Relaxed structures from a DFT study of these cases:
- an O vacancy with added 2 F near the interface of monoclinic HfO2(001) on amorphous SiO2
- an O vacancy near the interface of monoclinic HfO2(001) on amorphous SiO2

They can include metastable forms and reference structures, such as a clean host or a free molecule. Learned potentials proposed many of the starting structures, and made any amorphous part.

A periodic cell (F2Hf50O177Si39), relaxed in r2SCAN:
268
Lattice="11.4649 0 0 0.1224 11.5557 0 0 0 26.6217" pbc="T T T"
O 10.489 1.805 0.097
O 0.508 4.061 0.054
O 2.88 8.625 0.079
O 7.933 8.829 0.111
O 3.447 11.304 0.086
O 1.169 6.711 0.204
O 6.148 4.152 0.296
O 2.774 2.281 0.505
O 9.636 5.292 0.527
O 0.59 9.29 0.501
O 7.456 0.237 0.619
O 5.459 7.003 0.749
Hf 5.678 11.398 0.688
Hf 3.55 6.77 0.95
Hf 9.994 9.006 0.97
Hf 0.776 2.222 1.217
Hf 7.754 4.485 1.237
Hf 9.122 0.778 1.399
Hf 4.724 3.184 1.381
Hf 2.404 10.083 1.541
Hf 0.129 5.572 1.582
O 3.61 4.889 1.749
Hf 6.823 7.98 1.678
O 1.188 0.3 1.767
O 8.308 2.68 1.802
O 5.854 9.72 1.886
O 10.632 7.346 2
O 5.474 1.439 2.36
O 10.13 10.681 2.391
O 0.914 3.762 2.541
O 7.746 6.158 2.461
O 3.29 8.347 2.561
O 10.814 1.739 2.737
O 8.614 8.662 2.725
O 6.293 4.015 2.818
O 1.676 6.265 2.822
O 3.856 10.96 2.772
O 3.546 2.848 3.228
O 10.328 5.11 3.232
O 8.143 0.554 3.283
O 1.246 9.727 3.267
O 5.885 7.575 3.493
Hf 7.147 2.292 3.684
Hf 2.623 4.614 3.698
Hf 9.499 6.967 3.712
Hf 4.837 9.348 3.745
Hf 0.339 11.552 3.65
Hf 3.976 1.048 4.025
Hf 1.774 7.927 4.128
Hf 8.67 10.298 4.096
Hf 10.864 3.348 4.153
Hf 6.32 5.685 4.171
O 1.939 0.783 4.404
O 8.858 3.038 4.5
O 4.323 5.389 4.474
O 6.657 10.025 4.456
O 11.23 7.551 4.568
O 5.869 1.313 5.031
O 10.552 10.549 5.043
O 1.314 3.634 5.098
O 8.224 5.928 5.111
O 3.65 8.248 5.156
O 11.153 1.467 5.337
O 4.376 10.723 5.347
O 6.603 3.782 5.38
O 2.068 6.079 5.42
O 8.956 8.387 5.381
O 3.599 2.043 5.903
O 1.367 8.973 5.92
O 8.283 11.3 5.923
O 10.503 4.383 5.959
O 5.962 6.597 6.051
Hf 1.595 1.735 6.285
Hf 8.483 4.057 6.343
Hf 6.284 10.962 6.295
Hf 3.931 6.362 6.38
Hf 10.857 8.618 6.35
Hf 9.909 0.414 6.708
Hf 5.321 2.751 6.711
Hf 3.11 9.652 6.744
Hf 0.778 5.064 6.788
Hf 7.705 7.348 6.789
O 2.143 11.445 7.042
O 8.973 2.233 7.124
O 4.371 4.536 7.136
O 6.731 9.134 7.11
O 11.329 6.861 7.246
O 10.887 10.277 7.647
O 6.215 1.05 7.654
O 1.66 3.352 7.707
O 8.579 5.658 7.758
O 4.01 7.961 7.766
O 0.105 1.289 7.949
O 4.787 10.523 7.935
O 7.021 3.63 7.984
O 2.451 5.921 8.051
O 9.36 8.193 8.054
O 8.821 0.075 8.518
O 4.29 2.439 8.542
O 2.006 9.299 8.511
O 11.162 4.71 8.621
O 6.667 7.041 8.678
Hf 7.913 1.875 8.897
Hf 5.677 8.816 8.946
Hf 1.092 11.116 8.883
Hf 3.337 4.218 8.979
Hf 10.242 6.516 9.085
Hf 4.71 0.603 9.286
Hf 0.175 2.896 9.366
Hf 7.108 5.213 9.422
Hf 9.385 9.839 9.369
Hf 2.491 7.562 9.465
O 2.713 0.256 9.668
O 7.404 9.519 9.76
O 9.647 2.43 9.853
O 5.101 4.908 9.863
O 0.533 7.096 9.955
O 11.262 10.132 10.216
O 6.597 0.848 10.255
O 2.039 3.185 10.298
O 8.971 5.366 10.367
O 4.434 7.754 10.391
O 0.47 0.998 10.548
O 7.335 3.3 10.517
O 5.154 10.246 10.518
O 2.843 5.622 10.653
O 9.7 7.904 10.776
O 4.321 1.626 11.071
O 2.111 8.841 11.12
O 8.976 10.972 11.147
O 11.267 3.869 11.247
Hf 2.322 1.215 11.536
O 6.729 6.145 11.513
Hf 9.22 3.622 11.56
Hf 4.723 5.942 11.642
Hf 7.071 10.468 11.626
Hf 6.13 2.214 11.787
Hf 0.109 8.256 11.755
Hf 10.762 11.55 11.843
Hf 3.866 9.471 11.889
Hf 1.568 4.602 12.019
O 3.008 11.128 12.345
Hf 8.406 7.035 12.42
O 7.55 8.786 12.435
O 5.019 3.904 12.486
O 1.466 6.911 12.621
O 11.007 9.86 12.734
O 9.645 1.67 12.798
O 2.557 2.917 12.838
O 7.21 0.686 12.885
O 7.615 3.094 13.026
O 9.366 4.946 13.034
O 4.026 7.73 13.008
O 0.747 0.702 13.142
O 5.444 10.543 13.105
O 3.295 5.418 13.307
O 10.475 7.07 13.269
Si 4.002 3.164 13.549
O 4.814 1.668 13.582
Si 8.251 1.732 13.643
O 0.501 4.78 13.64
Si 2.73 6.92 13.625
Si 10.589 5.531 13.936
Si 5.02 0.121 14.225
O 7.975 6.829 14.369
O 1.441 9.877 14.396
Si 0.807 11.394 14.5
F 10.734 11.351 14.914
O 3.831 11.24 15.018
O 3.855 3.514 15.081
O 2.345 7.503 15.093
O 8.178 1.727 15.265
O 6.093 0.307 15.409
O 10.366 5.124 15.494
Si 1.66 8.873 15.656
O 1.431 0.475 15.802
Si 8.151 7.33 15.872
O 9.122 8.659 15.909
Si 6.863 1.46 16.229
O 0.238 8.614 16.337
Si 2.898 11.262 16.321
O 5.998 2.838 16.424
Si 4.599 3.682 16.495
O 6.726 7.725 16.492
O 4.712 5.279 16.724
O 2.579 9.711 16.704
O 8.76 6.267 16.968
Si 10.279 9.001 16.963
Si 10.171 5.476 17.062
O 11.522 6.292 17.447
O 3.443 0.48 17.556
O 3.579 3.114 17.604
O 10.308 10.491 17.571
O 7.171 0.858 17.695
O 4.543 7.815 17.708
Si 6.089 8.335 17.827
O 6.457 9.903 17.832
Si 4.147 6.246 17.912
O 2.56 6.132 18.095
O 10.09 4.37 18.283
F 9.943 8.148 18.266
Si 3.121 1.814 18.428
Si 1.088 6.412 18.684
Si 7.051 11.142 18.694
O 1.55 1.846 18.771
O 4.924 5.702 19.225
O 6.619 7.732 19.25
Si 10.089 10.828 19.153
O 10.716 0.664 19.42
O 1.063 7.857 19.4
O 8.485 10.865 19.41
O 4.008 1.781 19.76
Si 10.766 4.378 19.794
O 0.631 5.303 19.762
O 5.912 11.375 19.813
Si 0.473 1.565 19.954
Si 6.093 6.436 20.062
O 10.805 9.753 20.132
O 11.231 2.946 20.341
O 7.324 5.438 20.323
Si 0.729 8.995 20.479
O 1.968 10.059 20.46
Si 4.862 0.79 20.699
O 9.763 4.931 20.933
O 1.254 0.922 21.23
O 5.929 1.682 21.51
O 5.415 6.795 21.498
Si 8.295 5.041 21.555
Si 2.288 11.176 21.606
O 3.879 11.536 21.596
O 5.211 4.152 21.985
O 0.607 8.435 22.005
O 7.757 3.614 22.169
Si 6.269 2.986 22.38
Si 5.008 5.656 22.572
O 8.252 6.221 22.689
O 1.778 10.538 23.03
O 3.516 5.78 23.109
Si 0.777 9.275 23.385
O 6.064 2.459 23.908
O 5.978 5.788 23.863
O 10.804 9.774 23.916
Si 7.355 6.591 24.003
O 10.136 0.657 24.311
O 7.054 8.146 24.277
O 11.211 2.957 24.414
O 1.693 4.639 24.376
O 8.296 10.356 24.477
O 3.536 1.406 24.584
Si 3.2 5.142 24.572
O 1.335 8.34 24.58
O 10.691 5.479 24.751
Si 9.826 10.715 24.777
Si 4.809 2.409 24.903
O 4.132 3.863 24.948
Si 0.306 4.33 25.065
Si 11.085 1.576 25.196
O 8.127 6.011 25.313
Si 7.266 9.4 25.296
O 1.125 1.044 25.654
O 3.441 6.2 25.711
O 5.945 10.208 25.712
Si 9.673 6.201 25.772
Si 2.755 1.073 25.971
O 10.131 7.711 25.995
Si 1.381 8.19 26.184
O 5.218 1.813 26.374
O 9.983 10.73 26.398

A periodic cell (F2Hf50O177Si39), relaxed in r2SCAN:
268
Lattice="11.4649 0 0 0.1224 11.5557 0 0 0 26.6217" pbc="T T T"
O 10.499 1.822 0.12
O 0.505 4.078 0.075
O 2.876 8.641 0.084
O 7.933 8.804 0.093
O 3.447 11.325 0.078
O 1.165 6.733 0.218
O 6.192 4.166 0.313
O 2.785 2.301 0.507
O 9.632 5.33 0.497
O 0.59 9.317 0.506
O 7.46 0.245 0.633
Hf 5.688 11.398 0.681
O 5.449 7.019 0.765
Hf 3.538 6.788 0.977
Hf 9.996 9.021 0.974
Hf 0.789 2.244 1.231
Hf 7.79 4.497 1.261
Hf 9.131 0.787 1.412
Hf 4.751 3.2 1.386
Hf 2.414 10.106 1.542
Hf 0.132 5.592 1.59
Hf 6.827 7.986 1.677
O 1.199 0.321 1.77
O 8.33 2.691 1.822
O 3.633 4.902 1.761
O 5.871 9.733 1.891
O 10.637 7.365 2.004
O 5.49 1.46 2.37
O 10.144 10.697 2.405
O 7.759 6.178 2.473
O 0.926 3.787 2.553
O 3.302 8.373 2.568
O 8.62 8.684 2.723
O 10.83 1.76 2.75
O 6.312 4.032 2.836
O 1.698 6.287 2.816
O 3.874 10.984 2.766
O 3.559 2.867 3.227
O 10.324 5.127 3.226
O 8.157 0.572 3.295
O 1.261 9.751 3.27
O 5.898 7.595 3.502
Hf 0.235 0.019 3.658
Hf 7.166 2.311 3.699
Hf 2.643 4.633 3.701
Hf 9.508 6.993 3.717
Hf 4.856 9.372 3.747
Hf 3.995 1.071 4.026
Hf 1.791 7.952 4.132
Hf 8.688 10.317 4.104
Hf 10.878 3.371 4.163
Hf 6.336 5.707 4.183
O 1.957 0.81 4.407
O 8.874 3.059 4.519
O 4.34 5.408 4.487
O 6.674 10.05 4.463
O 11.245 7.576 4.568
O 5.887 1.338 5.042
O 1.33 3.663 5.104
O 8.242 5.955 5.124
O 10.57 10.575 5.052
O 3.668 8.275 5.16
O 11.172 1.496 5.34
O 4.394 10.754 5.343
O 6.625 3.81 5.4
O 2.085 6.109 5.423
O 8.972 8.414 5.378
O 3.62 2.082 5.902
O 1.386 9.005 5.918
O 8.304 11.33 5.931
O 10.522 4.417 5.964
O 5.98 6.626 6.06
Hf 1.615 1.774 6.287
Hf 10.876 8.653 6.348
Hf 6.303 10.995 6.298
Hf 8.503 4.091 6.36
Hf 3.95 6.395 6.386
Hf 9.928 0.45 6.714
Hf 5.338 2.782 6.722
Hf 3.132 9.686 6.742
Hf 0.796 5.1 6.794
Hf 7.725 7.377 6.797
O 2.168 11.482 7.041
O 9.005 2.275 7.144
O 6.752 9.162 7.112
O 4.402 4.575 7.154
O 11.345 6.895 7.244
O 6.244 1.088 7.664
O 1.681 3.394 7.713
O 10.912 10.314 7.651
O 8.604 5.693 7.778
O 4.036 7.999 7.769
O 0.13 1.332 7.942
O 4.814 10.562 7.927
O 7.049 3.667 8.012
O 9.38 8.234 8.041
O 2.477 5.961 8.055
O 8.853 0.12 8.525
O 4.304 2.473 8.542
O 2.03 9.335 8.501
O 11.182 4.753 8.634
O 6.692 7.072 8.694
Hf 7.952 1.917 8.92
Hf 5.702 8.852 8.946
Hf 1.123 11.155 8.876
Hf 3.365 4.259 8.987
Hf 10.262 6.564 9.087
Hf 4.756 0.642 9.286
Hf 0.194 2.937 9.371
Hf 9.415 9.872 9.365
Hf 7.133 5.249 9.45
Hf 2.52 7.606 9.465
O 2.76 0.278 9.667
O 7.433 9.562 9.755
O 9.675 2.475 9.894
O 5.128 4.931 9.899
O 0.556 7.163 9.933
O 11.293 10.163 10.216
O 6.636 0.89 10.266
O 2.06 3.225 10.297
O 8.997 5.418 10.406
O 4.46 7.787 10.393
O 0.505 1.029 10.504
O 5.187 10.293 10.5
O 7.371 3.344 10.551
O 2.865 5.658 10.655
O 9.714 7.972 10.745
O 4.372 1.694 11.065
O 2.138 8.934 11.098
O 9.018 11.028 11.138
O 11.3 3.912 11.274
Hf 2.367 1.287 11.493
Hf 9.261 3.691 11.606
O 6.745 6.185 11.555
Hf 7.116 10.519 11.613
Hf 4.736 5.988 11.664
Hf 0.118 8.359 11.708
Hf 10.671 0.07 11.834
Hf 6.173 2.263 11.81
Hf 3.886 9.555 11.875
Hf 1.598 4.659 12.042
O 7.607 8.842 12.438
O 3.093 11.234 12.382
Hf 8.417 7.089 12.463
O 5.045 3.903 12.56
O 1.468 6.989 12.557
O 11.068 9.961 12.743
O 9.683 1.704 12.841
O 2.586 2.975 12.833
O 7.245 0.745 12.89
O 0.827 0.901 13.029
O 4.036 7.822 12.991
O 7.662 3.145 13.058
O 9.418 5.007 13.105
O 5.52 10.551 13.062
O 10.482 7.178 13.223
O 3.302 5.525 13.304
O 4.755 1.596 13.637
Si 4.023 3.114 13.58
Si 2.721 7.028 13.579
Si 8.283 1.774 13.677
O 0.534 4.883 13.664
Si 10.644 5.677 13.951
Si 5.069 0.045 14.247
O 1.554 10.145 14.3
Si 0.962 0.153 14.437
O 8 6.894 14.428
O 2.275 7.678 15.002
F 9.341 10.21 14.962
F 10.997 0.278 15.103
O 3.86 3.541 15.085
O 4.079 10.853 15.14
O 8.202 1.789 15.302
O 6.173 0.325 15.374
Si 1.516 9.037 15.485
O 1.938 0.765 15.58
O 10.501 5.494 15.55
O 11.437 8.748 15.797
Si 7.993 7.138 16.009
Si 6.883 1.468 16.247
Si 10.028 9.446 16.165
Si 3.03 11.212 16.303
O 5.968 2.811 16.471
Si 4.557 3.642 16.528
O 6.522 7.562 16.489
O 8.981 8.315 16.526
O 2.265 9.823 16.707
O 4.641 5.231 16.803
O 8.499 5.921 16.992
Si 10.075 5.552 17.108
O 10.252 10.425 17.417
O 3.549 0.362 17.594
O 3.509 3.012 17.578
O 7.167 0.794 17.69
O 4.348 7.801 17.683
O 11.154 6.6 17.769
Si 5.912 8.285 17.786
O 6.317 9.85 17.763
O 2.349 6.07 17.914
Si 3.955 6.227 17.9
O 10.169 4.266 18.127
Si 3.106 1.702 18.415
Si 7.001 11.044 18.638
O 1.523 1.639 18.722
Si 0.981 6.375 18.734
Si 10.051 10.602 19.011
O 6.448 7.7 19.213
O 4.66 5.75 19.286
O 8.447 10.661 19.288
O 10.732 0.374 19.443
O 1.247 7.687 19.612
Si 10.726 4.241 19.677
O 0.616 5.133 19.705
O 3.981 1.734 19.755
O 5.918 11.327 19.805
Si 0.422 1.402 19.899
O 10.724 9.39 19.855
Si 5.934 6.409 20.039
O 11.106 2.772 20.187
O 7.173 5.392 20.231
O 1.821 10.063 20.447
Si 0.678 8.903 20.478
Si 4.836 0.728 20.679
O 9.656 4.837 20.738
O 1.222 0.913 21.236
Si 8.211 5 21.417
O 5.866 1.633 21.521
O 5.369 6.779 21.516
O 3.838 11.454 21.542
Si 2.236 11.149 21.592
O 5.161 4.127 22.002
O 0.48 8.471 22.034
O 7.704 3.581 22.074
Si 6.228 2.954 22.357
O 8.219 6.195 22.545
Si 4.993 5.636 22.593
O 1.765 10.522 23.03
O 3.514 5.777 23.158
Si 0.741 9.289 23.407
O 6.01 5.779 23.844
O 6.079 2.448 23.898
Si 7.39 6.591 23.906
O 10.793 9.813 23.966
O 7.089 8.148 24.217
O 10.11 0.692 24.338
O 11.168 2.992 24.437
O 1.742 4.547 24.414
O 8.283 10.377 24.49
O 3.548 1.433 24.59
Si 3.222 5.125 24.616
O 1.32 8.346 24.586
O 10.783 5.541 24.753
Si 9.803 10.751 24.807
Si 4.839 2.413 24.913
O 4.197 3.881 24.996
Si 0.328 4.339 25.082
Si 11.075 1.605 25.212
O 8.207 6.024 25.186
Si 7.265 9.379 25.278
O 1.126 1.081 25.646
O 3.424 6.198 25.744
Si 9.71 6.236 25.738
O 5.946 10.184 25.717
Si 2.757 1.098 25.97
O 10.153 7.747 25.991
Si 1.374 8.209 26.192
O 5.246 1.817 26.382
O 9.964 10.761 26.426

A periodic cell (F2Hf50O177Si39), relaxed in r2SCAN:
268
Lattice="11.4649 0 0 0.1224 11.5557 0 0 0 26.6217" pbc="T T T"
O 10.494 1.841 0.114
O 0.513 4.092 0.065
O 2.875 8.653 0.084
O 7.93 8.823 0.098
O 3.446 11.336 0.082
O 1.162 6.748 0.208
O 6.176 4.177 0.312
O 2.782 2.312 0.504
O 9.629 5.334 0.502
O 0.587 9.328 0.499
O 7.457 0.259 0.626
Hf 5.686 11.41 0.673
O 5.444 7.03 0.762
Hf 3.534 6.795 0.968
Hf 9.993 9.031 0.971
Hf 0.784 2.253 1.225
Hf 7.777 4.505 1.258
Hf 9.126 0.799 1.408
Hf 4.738 3.206 1.382
Hf 2.407 10.113 1.543
Hf 0.126 5.603 1.583
Hf 6.818 8 1.678
O 1.195 0.332 1.772
O 8.317 2.699 1.819
O 3.623 4.91 1.759
O 5.858 9.746 1.892
O 10.628 7.374 2.003
O 5.478 1.464 2.367
O 10.133 10.705 2.4
O 0.913 3.795 2.547
O 7.748 6.185 2.471
O 3.291 8.377 2.568
O 10.819 1.767 2.741
O 8.611 8.69 2.724
O 6.3 4.037 2.835
O 1.685 6.293 2.815
O 3.856 10.983 2.783
O 3.541 2.866 3.224
O 10.316 5.134 3.224
O 8.144 0.576 3.293
O 1.243 9.752 3.261
O 5.885 7.597 3.501
Hf 0.218 0.022 3.652
Hf 7.148 2.313 3.698
Hf 2.628 4.636 3.696
Hf 9.494 6.995 3.716
Hf 4.842 9.373 3.753
Hf 3.982 1.074 4.03
Hf 1.777 7.958 4.129
Hf 8.67 10.32 4.101
Hf 10.861 3.375 4.156
Hf 6.322 5.708 4.182
O 1.944 0.798 4.417
O 8.858 3.064 4.513
O 4.325 5.407 4.487
O 6.658 10.045 4.47
O 11.232 7.578 4.568
O 5.871 1.335 5.045
O 10.551 10.576 5.045
O 1.314 3.662 5.099
O 8.225 5.952 5.124
O 3.653 8.27 5.163
O 11.153 1.494 5.325
O 6.604 3.802 5.401
O 2.069 6.109 5.418
O 8.955 8.411 5.381
O 4.384 10.747 5.362
O 3.602 2.085 5.9
O 1.37 9.02 5.91
O 8.284 11.32 5.935
O 10.505 4.412 5.965
O 5.963 6.617 6.064
Hf 1.597 1.771 6.279
Hf 10.858 8.654 6.343
Hf 6.29 10.974 6.314
Hf 8.483 4.086 6.357
Hf 3.934 6.387 6.384
Hf 9.909 0.449 6.706
Hf 5.324 2.762 6.727
Hf 0.778 5.105 6.787
Hf 7.705 7.374 6.805
Hf 3.117 9.679 6.751
O 8.974 2.265 7.135
O 6.723 9.147 7.128
O 2.183 11.493 7.071
O 4.383 4.557 7.153
O 11.33 6.9 7.243
O 10.896 10.314 7.641
O 6.222 1.069 7.673
O 1.66 3.396 7.708
O 8.587 5.683 7.782
O 4.017 7.992 7.771
O 0.111 1.332 7.905
O 7.025 3.653 8.009
O 2.465 5.961 8.044
O 9.359 8.231 8.044
O 4.796 10.539 7.964
O 8.84 0.113 8.529
O 2.001 9.317 8.497
O 4.268 2.43 8.556
O 11.169 4.764 8.63
O 6.675 7.058 8.703
Hf 7.92 1.902 8.915
Hf 1.089 11.138 8.863
Hf 3.348 4.247 8.969
Hf 5.66 8.822 8.986
Hf 10.248 6.567 9.089
Hf 4.732 0.604 9.315
Hf 0.155 2.935 9.342
Hf 9.384 9.865 9.373
Hf 7.123 5.231 9.452
Hf 2.514 7.599 9.468
O 2.736 0.183 9.757
O 7.387 9.563 9.761
O 9.649 2.491 9.861
O 5.115 4.897 9.881
O 0.55 7.164 9.935
O 11.267 10.152 10.2
O 6.609 0.85 10.27
O 2.047 3.179 10.287
O 0.449 1.032 10.426
O 8.989 5.412 10.41
O 4.434 7.711 10.385
O 7.353 3.312 10.55
O 2.835 5.613 10.626
O 5.1 10.229 10.583
O 9.704 7.965 10.743
O 4.351 1.613 11.109
O 2.139 8.979 11.102
O 8.998 10.989 11.152
O 11.301 3.886 11.264
Hf 2.305 1.359 11.418
O 6.734 6.155 11.536
Hf 9.256 3.673 11.603
Hf 4.724 5.968 11.626
Hf 7.091 10.487 11.629
Hf 0.122 8.335 11.713
Hf 10.661 0.062 11.826
Hf 6.174 2.222 11.83
Hf 1.597 4.641 12.05
Hf 3.779 9.615 12.031
Hf 8.412 7.057 12.441
O 7.598 8.812 12.444
O 5.045 3.843 12.538
O 1.492 6.971 12.541
O 11.148 9.96 12.726
O 2.996 11.366 12.681
O 9.695 1.71 12.818
O 2.595 2.958 12.835
O 7.276 0.726 12.902
O 0.82 0.896 12.88
O 7.665 3.13 13.05
O 4.025 7.824 12.995
O 9.427 4.987 13.099
O 5.518 10.581 13.062
O 3.329 5.496 13.25
O 10.485 7.161 13.197
Si 4.038 3.066 13.584
Si 2.736 6.977 13.583
O 4.797 1.567 13.697
Si 8.31 1.772 13.679
O 0.539 4.883 13.663
Si 10.643 5.67 13.948
O 1.966 9.738 13.999
Si 1.647 11.424 13.956
Si 5.158 0.017 14.316
O 8.005 6.865 14.399
F 9.473 10.539 14.913
F 0.295 11.311 14.898
O 3.904 3.58 15.064
O 2.29 7.453 15.072
O 2.343 0.618 15.184
O 8.283 1.843 15.305
O 4.371 10.629 15.278
O 6.298 0.362 15.379
Si 1.6 8.911 15.368
O 10.5 5.499 15.545
O 11.483 8.766 15.582
Si 8.051 7.266 15.95
Si 10.154 9.599 15.998
Si 3.154 11.118 16.217
Si 6.968 1.521 16.256
O 9.014 8.521 16.259
O 6.031 2.849 16.449
Si 4.607 3.658 16.504
O 6.579 7.659 16.456
O 2.265 9.793 16.565
O 4.697 5.242 16.799
O 8.591 6.149 17.029
Si 10.125 5.648 17.11
O 10.415 10.438 17.346
O 3.493 0.326 17.548
O 3.564 2.99 17.532
O 7.223 0.854 17.708
O 11.259 6.658 17.729
O 4.396 7.821 17.662
Si 5.951 8.336 17.767
O 6.333 9.906 17.759
O 2.417 6.063 17.93
Si 4.018 6.244 17.89
O 10.16 4.367 18.137
Si 3.128 1.686 18.362
Si 7.068 11.075 18.624
O 1.551 1.693 18.689
Si 1.05 6.398 18.731
Si 10.143 10.606 18.929
O 6.489 7.747 19.195
O 8.534 10.649 19.189
O 4.728 5.778 19.275
O 10.785 0.387 19.407
O 1.331 7.697 19.625
O 4.027 1.693 19.687
Si 10.743 4.283 19.675
O 0.637 5.167 19.698
O 10.797 9.395 19.793
O 6.021 11.345 19.83
Si 0.455 1.435 19.863
Si 5.985 6.458 20.032
O 11.117 2.797 20.141
O 7.228 5.449 20.239
O 1.871 10.089 20.434
Si 0.734 8.924 20.458
Si 4.883 0.736 20.656
O 9.695 4.856 20.773
O 1.263 0.948 21.199
Si 8.243 5.031 21.434
O 5.875 1.679 21.5
O 5.4 6.82 21.507
O 3.879 11.477 21.53
Si 2.272 11.183 21.573
O 5.171 4.165 21.98
O 0.504 8.512 22.016
O 7.712 3.616 22.081
Si 6.233 2.991 22.346
Si 5.005 5.672 22.573
O 8.246 6.217 22.572
O 1.783 10.562 23.013
O 3.525 5.811 23.14
Si 0.76 9.326 23.392
O 6.012 5.797 23.835
O 6.068 2.474 23.885
Si 7.393 6.604 23.918
O 10.811 9.842 23.957
O 7.091 8.16 24.224
O 10.106 0.712 24.336
O 11.187 3.003 24.428
O 1.733 4.597 24.392
O 8.29 10.384 24.488
O 3.542 1.443 24.585
Si 3.222 5.152 24.595
O 1.332 8.38 24.576
O 10.764 5.544 24.751
Si 9.81 10.766 24.802
Si 4.83 2.43 24.901
O 4.179 3.895 24.976
Si 0.33 4.358 25.073
Si 11.076 1.621 25.208
O 8.189 6.032 25.21
Si 7.269 9.395 25.278
O 1.123 1.089 25.651
O 3.428 6.215 25.734
Si 9.7 6.242 25.744
O 5.948 10.199 25.711
Si 2.756 1.108 25.968
O 10.145 7.753 25.99
Si 1.375 8.225 26.181
O 5.24 1.832 26.372
O 9.966 10.774 26.422
